Formula  Symmetry  System  Functional  Surface energy [J/m2]
C15 LaRh2  Fd-3m  (111) surface  PBE  1.44